Computed values

DFT-PBEsol run on CoPd, (001) film, about 9 Å thick ({311} on the underlying cubic axes), with Rh for the outermost Pd finished: avg. NN distance rNN = 2.479 angstrom, vertical distance between the top and bottom atoms = 7.093 angstrom, distance from a substituent to the closest unsubstituted atom of the slab = 2.459 angstrom
optB88-vdW run on W₄MoN₅ in P6̄m2, hexagonal, C-on-N substitution (C_N) (site 1 of 3), 1 of 20 replaced (remark: doubtful: it includes the strain energy of another functional's geometry) finished: substitution energy = 0.09 eV
DFT-PBEsol run on HfMoCN in P3m1, trigonal, (112̄0) face, 8.9 Å thick finished: avg. NN distance rNN = 2.104 angstrom, slab thickness d between the centres of the outermost atoms = 7.597 angstrom, shortest interatomic distance = 1.983 angstrom
DFT-PBEsol run on AgAl₆ in R3̄, rhombohedral, Mg-on-Ag substitution (Mg_Ag), 1 of 4 replaced finished: electronic density of states near the Fermi level (within about 0.4 eV) = 0.379 states/eV per atom
DFT-PBE run on MgZnGeO₄ in C2/m, monoclinic finished: formation energy = -1.86 eV per atom
DFT-PBEsol run on Sc₃In₂N₅ in C2/m, monoclinic, neutral N vacancy defect (Vac_N) (next to 3 In and 3 Sc), 30-atom supercell finished: average displacement of first-nearest-neighbor atoms away from the defect site = 0.039 angstrom, largest displacement of a host atom = 0.139 angstrom
DFT-r2SCAN run on NaCl-type scandium monosulfide, (110) face, 9.1 Å thick finished: avg. NN distance rNN = 2.532 angstrom, slab thickness d between the centres of the outermost atoms = 7.545 angstrom, shortest interatomic distance = 2.451 angstrom
SevenNet-l3i5 (machine-learned potential) run on K2Ba3Sr3 in R3m finished: volume per atom = 59.3 Å³/atom
PET-OMat-S (machine-learned potential) run on BeZnSe₂ in P3m1, trigonal, (112̄0) face, 5.8 Å thick finished: surface energy = 0.29 J m⁻²
DFT-PBE run on Li₂FCl in P3m1, trigonal, (112̄0) face, 7.1 Å thick finished: surface energy = 0.02 J m⁻²
DFT-PBEsol run on K₂Na₃CuSb₂ in R3m, rhombohedral finished: ρ = 3.226 g cm⁻³, avg. NN distance rNN = 2.979 angstrom, lattice parameter a = 5.465 angstrom, c = 27.12 angstrom, average distance from K to its 7 nearest neighbors = 3.479 angstrom, average distance from Na to its 7 nearest neighbors = 3.385 angstrom
DFT-PBEsol run on TiMoRe₂ in Fm3̄m, cubic, (110) face, 8.8 Å thick finished: vacuum work function = 4.39 eV
DFT-PBE run on indium monoselenide, Pb-on-In substitution (Pb_In) in a sheet, 1 of 18 replaced finished: lattice parameter a = 4.095 angstrom, vertical distance between the top and bottom atoms = 5.528 angstrom, mean distance between the dopant and its 4 nearest neighbours = 2.896 angstrom, relative change in area per atom = 1.190 %
PET-OMAD-S (machine-learned potential) run on InGaAlAs₃ in P3m1, trigonal finished: volume per atom = 24.6 Å³/atom
SevenNet-0 (machine-learned potential) run on CdZnSe₂ in Cm, monoclinic, (010) face, 4.1 Å thick finished: surface energy = 0.20 J m⁻²
DFT-PBEsol run on MgCr2Se4 in Fd-3m finished: volume per atom = 21.3 Å³/atom
DFT-PBE run on bismuth, (112̄0) slab, thickness ≈ 14 Å, Ge substituted for the outermost Bi (remark: doubtful) finished: electronic density of states near the Fermi level (within about 0.2 eV) = 0.265 states/eV per atom
DFT-r2SCAN run on WSSe in R3m, rhombohedral, isolated sheet, 1L (remark: doubtful) finished: VBM depth below vacuum = 5.24 eV
DFT-PBE run on elemental silver in Fm3̄m, cubic, (110) face, 4.4 Å thick finished: electronic density of states near the Fermi level (within about 0.2 eV) = 0.314 states/eV per atom
DFT-r2SCAN run on Sc2InN3 in P-3m1, (10-10) surface, 5.6 Å film finished: calculated direct band gap = 0.686 eV
rVV10 run on rutile MoO2 in P42/mnm finished: electronic density of states near the Fermi level (within about 0.2 eV) = 0.330 states/eV per atom
BLYP+D3(BJ) run on zinc-blende ZnSe in F4̄3m, cubic, (110) face, 12.0 Å thick finished: surface energy = 0.75 J m⁻² [lab value: surface energy 0.6 J/m² ((110) face, fracture energy, fracture experiments)]
DFT-PBE run on corundum-type indium sulphide, (0001) face, 11.9 Å thick finished: VBM depth below vacuum = 6.75 eV
DFT-PBE run on NaCu₄Sb₂ in R3̄m, rhombohedral, (112̄0) face, 8.6 Å thick finished: vacuum work function = 4.15 eV
rSCAN run on Ca₂HfRuO₆ in I4/m, tetragonal finished: calculated band gap = 0.00 eV
DFT-PBE run on ZrNiGe₂ in Pmn2₁, orthorhombic, (100) face, 3.9 Å thick finished: surface energy = 1.16 J m⁻²
PET-OMat-S (machine-learned potential) run on lanthanum(III) oxide in P3̄m1, trigonal, neutral O vacancy defect (Vac_O) (6-fold site), -1% biaxial (0001) strain, 30-atom supercell, La-rich conditions finished: energy of formation = 0.52 eV
PBE+D3(BJ) run on W₂MoS₅Se in Cm, monoclinic, isolated sheet, 2-layer-thick film (remark: doubtful) finished: VBM depth below vacuum = 5.42 eV
DFT-PBEsol run on NaScZn4As4 in P-1, neutral Zn-on-As antisite (next to 1 Na, 2 Sc and 4 Zn), 30-atom cell finished: average displacement of first-nearest-neighbor atoms away from the defect site = -0.027 angstrom, largest displacement of a host atom = 0.161 angstrom
PBEsol+D3(BJ) run on Al2TeSe in R3m, sheet, 2 layers (remark: doubtful) finished: VBM depth below vacuum = 5.39 eV
DFT (LDA) run on copper gallium oxide, F-on-O substitution (F_O) (site 3 of 4) in a sheet, x_F = 25% finished: electronic density of states near the Fermi level (within about 0.4 eV) = 0.275 states/eV per atom
PBE+D3(BJ) run on chloromagnesite (magnesium dichloride), isolated sheet, 2-layer-thick film finished: electron affinity χ = 2.25 eV